First-principles data

Within ωB97M-V/SMD//B3LYP-D4 with no outer waters, the aqueous [Co(C2O4)(OH)(H2O)3] complex (octahedral, singlet, ligand bound by 2 carboxyl O; ligand, in any protonation state: oxalate) is found to have an intrinsic atomic orbital (IAO) charge of the Co atom of 1.46 e, a q_IAO(oxalate) of -1.39 e, a mean IAO partial charge on the H₂O ligands of 0.17 e, a hydroxo ligand charge q(OH) from IAO population analysis of -0.56 e and a charge of the most positive hydrogen atom in the intrinsic atomic orbital basis of 0.445 e.